r²SCAN gives Lu<sub>3</sub>O<sub>4</sub>Cl [Cmcm, #63] a formation energy of -3.63 eV per atom.
r²SCAN gives Be2(BO3)Br [C2] a formation energy of -2.50 eV per atom.
r2SCAN+rVV10 predicts that TlMn<sub>2</sub>AsTe [Ama2, #40] has a formation energy of -0.13 eV per atom.
PBE gives Li2NpSi2 [I4/mmm] a formation energy of -0.18 eV per atom.